[SevenNet-0 (machine-learned potential)] BiYPb2O6 (space group P4/mmm, No. 123): formation enthalpy = -1.51 eV/atom
[PBEsol+D3] ZnHgMgTe3 (space group Cm, No. 8) (remark: doubtful: it includes the strain energy of another functional's geometry): formation enthalpy = -0.34 eV/atom